DFT results

* SbOBr2⁻(g) → SbBr2(g) + O⁻(g): ωB97M-V//ωB97X-D3(BJ) (remark: not checked against measurements) dissociation energy at 0 K 5.49 eV
* CCHCC adsorbed on Al/Co-terminated CoAl(110): rev-vdW-DF2 (remark: this method missed its lab check) formation energy (against CH4(g) and H2(g)) 5.43 eV
* one Ta atom on a free-standing octahedral (1T) HfSe2 monolayer missing one Se atom from its upper face, landing site when arriving from above, periodic 47-atom sheet: r2SCAN+rVV10 highest filled level relative to the vacuum (on the atom's side) -5.14 eV, lowest empty level relative to the vacuum (on the atom's side) -4.68 eV
* ZnO:Se (wurtzite, 4.17% of anion sites substituted), Zn48O46Se2 periodic cell, no epitaxial constraint, relaxed lattice: r2SCAN+rVV10 volume per cation site 24.04 Å³, c/a ratio 1.612, mean internal parameter u 0.3794